crystal, space group, system, functional, remark, result
interstitial O near the interface of amorphous HfO2 on monolayer MoS2, -, "5.5 Å into the amorphous HfO2 from interface 1, bonded to 1 Hf + 1 O at charge +1, bonded to 3 Hf at charge -2, Fermi level at the VBM of monolayer MoS2, against O2 molecules", r2SCAN+rVV10, one site in one model; includes a wider rearrangement of the stack; the defect moves or rebonds away from this site; its depth differs with its charge; not checked against measurements, formation energy of the defect with charge q = -1 1.49 eV; formation energy of the defect with charge q = -2 2.14 eV
m-HfO2(010) between Mo(110) electrodes, -, O atom (bonded to 2 Hf at 2.08 to 2.10 Å and 2 Mo at 2.15 to 2.23 Å; 2.9 Å from the defect's centre; 1.8 Å into the monoclinic HfO2(010) from the electrode's outer plane) at N on O's site (1.4 Å outside the electrode's outer plane) in a stack, LAK ΔSCF on r2SCAN geometries, atoms' shifts narrowly missed their lab check; one small model of the interface, O 1s core-level shift relative to the same atom in the defect-free structure 0.10 eV
beta-gallium(III) oxide, C2/m, "Zn(Ga)–Li(i), charge +2, spin 1, on the Ga site with 4 O at a mean 1.84 Å, about Cs symmetry, nucleus: O with 1 Li at 1.89 Å and 2 Ga at 1.89 to 2.02 Å, with the most spin, mean of 2 alike", PBEsol on HSE06 geometries, -, isotropic hyperfine interaction with the oxygen-17 nucleus -21.0 MHz; ¹⁷O anisotropic hfi parameter (A∥ − a)/2 -44.6 MHz; quadrupolar coupling constant χ of oxygen-17 -7.42 MHz; spin-up minus spin-down electron count in the atom's Voronoi cell 0.589 electrons
Pd at the Σ7 (321)/[-111] symmetric tilt GB in bcc Mo, -, "substituting for Mo 0.8 Å from the boundary plane, one solute atom per 0.93 nm²", r²SCAN, this method missed its lab check, E_seg relative to a substitutional site in bulk Mo (negative if bound) -0.81 eV
the aqueous equilibrium [Hf(OH)4(H2O)2] + C7H6O3 ⇌ [Hf(C7H4O3)(OH)2(H2O)3] + H2O, -, "ligand, in any protonation state: salicylate", LC-ωPBE-D3(BJ)/SMD//B3LYP-D4 with no outer waters, "not checked against measurements, and ωB97M-V/SMD's mean absolute error on binding constants is 9.3 log units", log_10 K (25 °C) 4.7
alpha-GeTe, R3m, O on Te's site, DD-RSH-CAM, "spin-orbit coupling matters here, and is left out; this method missed its lab check", ε(0/3-) − E_v 0.21 eV; E_c − ε(0/3-) 0.32 eV
a single Mn adatom at an A step (with a square microfacet) of Pt(111), -, -, transition-state theory on r2SCAN+rVV10 with PBEsol's prefactor, this method missed its lab check on barriers; the slab's magnetism may be an artefact, Γ_edge per path for hops along the step foot at 25 °C 2900 s⁻¹; Γ_edge per path for hops along the step foot at 100 °C 210000 s⁻¹; Γ_edge per path for hops along the step foot at 250 °C 2.8e+07 s⁻¹; Γ_edge per path for hops along the step foot at 400 °C 4.2e+08 s⁻¹
orthorhombic disilicon dinitride oxide, Cmc21, "Sc(Si) center, net spin 1 μB at charge 0 and 0 μB at charge -1", HISS, "from an extrapolated curve; such barriers missed their lab check, and real ones can be far lower", classical hole capture barrier at charge -1 from the configuration coordinate diagram 0.02 eV
wurtzite gallium nitride, -, "Ca(Ga)–Mg(Ga), charge -1, spin 1/2, about Cs symmetry, nucleus: Mg with 4 N at 2.01 to 2.09 Å, part of the defect, 2.09 Å from the atom with the most spin", HSE, -, ²⁵Mg nuclear quadrupole coupling constant 10.8 MHz; electric field gradient asymmetry parameter 0.14; spin-up minus spin-down electron count in the atom's Voronoi cell 0.000 electrons; PAW-sphere s spin population of the atom -0.001 electrons; p-orbital spin population in the atom's PAW sphere -0.001 electrons; atomic d spin population ρ_d (PAW sphere) 0.001 electrons
Se on Si's site with added H near the interface of SiO2 on Si(001), -, 3.7 Å into the Si from interface 1, r²SCAN, one site in one model; shallow levels aren't counted, most stable charge state over the full Si bandgap 1 e
HfZrO4, Pc, "Y on Zr's site next to a vacancy of O, polar orthorhombic phase, Hf and Zr in alternate (001) planes, charge 0, spin 1/2, on the O site with 1 Hf and 2 Zr at a mean 2.11 Å, about C1 symmetry, nucleus: Hf with 7 O at 2.04 to 2.27 Å, 3.52 Å from the atom with the most spin", HSE, the isotropic part lacks core polarization, smallest-magnitude principal value of the ¹⁷⁷Hf hyperfine tensor 17.9 MHz; intermediate-magnitude principal value of the ¹⁷⁷Hf hyperfine tensor 18.5 MHz; hafnium-177 hyperfine interaction tensor eigenvalue farthest from zero 20.0 MHz
a Ga vacancy near the interface of Al2O3 on As-terminated In0.5Ga0.5As(001), -, "8.3 Å into the In0.5Ga0.5As from interface 1, the upper As-terminated (001) face of In0.5Ga0.5As against Al2O3, at a site bonded to 4 As", HSE, one site in one model; one charge is only metastable; the defect moves or rebonds away from this site; not converged with the cell's size; a broken-symmetry spin state; this method missed its lab check; includes rebonding, "total mass-weighted displacement, 0/-1 21.5 amu^½ Å"
"(Mg, W) co-doped monoclinic Hf0.5Zr0.5O2 (P21/c) with 3.12% Mg and 3.12% W on the cation sites", -, "stress-free, one quasi-random Hf15Zr15MgWO64 cell", GGA-PBEsol, not checked against measurements, energy relative to the polar orthorhombic Pca2_1 phase -53.5 meV per formula unit
entrance-channel complex of the gas-phase AlH(CH3)Cl + BH3 → AlH2Cl + BH2CH3 exchange reaction, -, singlet, ωB97X-D3(BJ), -, Al-C bond length (bond that breaks during the reaction) 1.93 angstrom; Mayer bond order (MBO) of the Al–C bond cleaved during the reaction 1.17; B-H bond length (bond that breaks during the reaction) 1.28 angstrom; Mayer bond order (MBO) of the B–H bond cleaved during the reaction 0.53; Al-H bond distance (bond that forms during the reaction) 1.75 angstrom; Mayer bond order for the aluminum–hydrogen bond established in the course of the reaction 0.42
a-ZrO2/a-Al2O3 stack, -, Zr atom (bonded to 7 O at 2.03 to 2.60 Å; 2.4 Å from the defect's centre; 3.9 Å into the amorphous ZrO2 from the interface) at an O vacancy (charge 0; 4.1 Å into the amorphous ZrO2 from the interface) in a stack, HSE06 ΔSCF, atoms' shifts narrowly missed their lab check; one small model of the interface; includes a wider rearrangement of the stack, Zr 3d core-level shift relative to the same atom in the defect-free structure -1.63 eV
rhombohedral Bi2Se3, R-3m, Pb on Bi's site, DD-RSH-CAM + a hydrogenic model with r2SCAN's band mass, "spin-orbit coupling matters here, and is left out; this method missed its lab check", ε(0/-) − E_v 0.00 eV; E_c − ε(0/-) 0.75 eV
low quartz (silica), -, "S(O)–v(O), charge -1, spin 1/2, about C1 symmetry, nucleus: Si with 2 O at 1.66 to 1.69 Å, 1 S at 2.15 Å and 1 Si at 2.37 Å, with the most spin", r2SCAN on HSE06 geometries, "a lower, rearranged state exists; the isotropic part lacks core polarization", isotropic ²⁹Si hyperfine parameter A_iso -584 MHz; anisotropic HF interaction constant b for ²⁹Si (defined by A∥ = a + 2b) -26.3 MHz
"ZrO2(-111) (monoclinic, fluorinated surface, 18.0 F/nm²)", -, "ligand transfer F* + SiCl4 → Cl* + SiFCl3, which hands Cl to a top Zr atom (originally bonded to 5 F and 3 O; already with 1 Cl in place of as many F), 1.33 nm² cell", RPBE//r2SCAN+rVV10, "not checked against measurements; the starting surface has a lower form; the surface is metastable, as it has a lower form", "initial-state adsorption energy E_ads (negative values indicate binding) 0.34 eV; E(adsorbed products) − E(separated reactants) 1.74 eV; reaction energy with the surface in its lowest-energy configuration found, separated reactants to separated products 0.30 eV"
Ge(001)-(2×1) with all other surface sites capped by H, -, "reaction SiCl4(g) → SiCl3* + Cl* (dissociative adsorption; SiCl3 goes to the Ge atom and Cl to the Sn atom) at neighbouring atoms of two dimers in one row (bare Ge and bare Sn), 2.56 nm² cell", transition-state theory on HSE06-D3(BJ)//r2SCAN+rVV10 with a ωB97M-V cluster correction, r2SCAN+rVV10 missed its lab check on barriers; a lower path may exist, "log10(rate/s⁻¹) per free site from the gas at 1 Torr, 300 °C 0.2; log10(rate/s⁻¹) per free site from the gas at 1 Torr, 400 °C 0.4; log10(rate/s⁻¹) per free site from the gas at 1 Torr, 500 °C 0.6; base-10 logarithm of the rate constant (s⁻¹) at 300 °C, with the adsorbed state as the initial state 6.2; base-10 logarithm of the rate constant (s⁻¹) at 400 °C, with the adsorbed state as the initial state 7.1; base-10 logarithm of the rate constant (s⁻¹) at 500 °C, with the adsorbed state as the initial state 7.7"
hafnon (hafnium silicate), -, "F(O)–P(Si), charge +1, spin 1/2, about Cs symmetry, nucleus: Hf with 7 O at 2.09 to 2.26 Å and 1 F at 2.22 Å, 3.52 Å from the atom with the most spin", DD-PBE0 on HSE06 geometries, this charge is never the stable one; the isotropic part lacks core polarization, A_iso(¹⁷⁷Hf) 16.1 MHz; dipolar ¹⁷⁷Hf hyperfine coupling constant T (A∥ = a_iso + 2T) 1.62 MHz
H3PO4-promoted Si–O hydrolysis in water of Si(CH3)F2-OSiH3 (a cluster model of low-k organosilicate glass), -, "3 further explicit waters, etchant at 1 mol/L, associative path", LC-ωPBE-D3(BJ)/SMD//B3LYP-D4, this method missed its lab check; the change with temperature is unreliable, log10(k_Eyring/s⁻¹) per bond at 80 °C with 1 mol/L etchant 2.6; log10(k_Eyring/s⁻¹) per bond at 160 °C with 1 mol/L etchant 2.6
amorphous ternary oxide containing gallium and zinc in a mole ratio of 5 to 1, -, "O atom (bonded to 2 Ga and 1 Zn; 2.32 Å from the defect) at an O vacancy with two H 2.7 and 4.2 Å away (charge +2; as one H on metal and a hydroxyl; the missing O was bonded to 3 Ga; the metals nearest to the vacant site are Ga at 2.0 Å, Ga at 2.1 Å, Ga at 2.4 Å, Ga at 2.8 Å and Ga at 3.4 Å)", r²SCAN, "not checked against measurements; a learned potential made the glass; without the cell's charged background, about 0.2 eV higher per unit of positive charge; with the core hole its sign may differ", "initial-state O 1s core-level binding energy shift relative to the O average in the defect-free film 0.19 eV; O 1s binding energy shift in the initial-state approximation, relative to the same atom without the defect -0.26 eV"
wurtzite aluminum nitride, -, "Na(Al) center, charge -1, spin 1/2, about Cs symmetry, nucleus: Al with 4 N at 1.87 to 1.91 Å, 1.91 Å from the atom with the most spin", HSE, the isotropic part lacks core polarization, isotropic ²⁷Al HFCC -24.0 MHz; axial part b of the aluminum-27 hyperfine interaction (A∥ = A_iso + 2b) 1.05 MHz
the aqueous oxidation of the Si-Si bond of Si(SiH3)(OH)2-SiH3 (a cluster model of silicon) by H2O2, -, "6 further explicit waters, etchant at 1 mol/L, multistep oxidation", r2SCAN-D4/SMD//B3LYP-D4, this method missed its lab check, "G_rel of the reactant complex (RC) at 25 °C, with the infinitely separated reactants set to zero 8.3 kJ/mol; Gibbs energy of the addition intermediate at 25 °C measured from the isolated reactants 52.2 kJ/mol; ΔG(25 °C) for separated reactants → TS2 (Si–Si and O–O cleavage with Si–O formation and H transfer) 36.6 kJ/mol; relative Gibbs energy of the post-reaction complex (25 °C, separated reactants as zero) -529.2 kJ/mol"